Simulation summary

Calculations on the gas-phase reaction WF5(OSiMe3) → WF5 + OSiMe3 with a collision-limit estimate on ωB97M(2)//PBE0-D3(BJ) (remark: not checked against measurements) yield a log10 of the upper limit to the high-pressure-limit rate constant (s⁻¹) at 200 °C of -31.0, a log10 of the upper limit to the high-pressure-limit rate constant (s⁻¹) at 300 °C of -22.2 and a log10 of the upper limit to the high-pressure-limit rate constant (s⁻¹) at 400 °C of -15.9.